First-principles data

1. BaPt₂In (R3̄m, no. 166): GGA-PBEsol enthalpy of formation -0.64 eV per atom
2. WRu2Cu (Fm-3m): vdW-DF2 (remark: doubtful: it includes the strain energy of another functional's geometry) enthalpy of formation 0.16 eV per atom
3. Ti₃TaGa₂N₂ (P3m1, no. 156): HSE06 hybrid DFT enthalpy of formation -1.17 eV per atom
4. HfTa3C4 (Pm-3m): GGA-PBEsol enthalpy of formation -0.78 eV per atom
5. BaSr3Mg2P4 (Cm): GGA-PBEsol enthalpy of formation -1.04 eV per atom
6. Ti₃Ru (Cmcm, no. 63): r2SCAN+rVV10 enthalpy of formation -0.39 eV per atom
7. In₃BP₃Sb (P3m1, no. 156): PET-OMAD-S (machine-learned potential) enthalpy of formation 0.22 eV per atom
8. ordered ZrTaSi₀.₅Ge₀.₅ (Cmcm, no. 63): DFT-LDA (remark: doubtful: it includes the strain energy of another functional's geometry) enthalpy of formation -0.72 eV per atom
9. ordered Cd₀.₆Zn₀.₄Se₀.₄Te₀.₆ (Imm2, no. 44): DFT-LDA enthalpy of formation -0.44 eV per atom
10. HfTi₄MoN₆ (P4/mmm, no. 123): optB88-vdW (remark: doubtful: it includes the strain energy of another functional's geometry) enthalpy of formation -1.75 eV per atom
11. Ga₄N₃P (P3m1, no. 156): DFT-LDA enthalpy of formation -0.51 eV per atom
12. CaLaInSn (F-43m): DFT-LDA (remark: doubtful: it includes the strain energy of another functional's geometry) enthalpy of formation -0.61 eV per atom